Formula; Case; Method; Remark; Segregation energy relative to a substitutional site in bulk W (negative = favorable segregation) [eV]
Al-doped Σ5 (310)[001] symmetric tilt grain boundary of bcc W; W substitutional site, 2.1 Å off the boundary plane, 1 solute/0.79 nm²; DFT (r2SCAN); this method missed its lab check; -0.05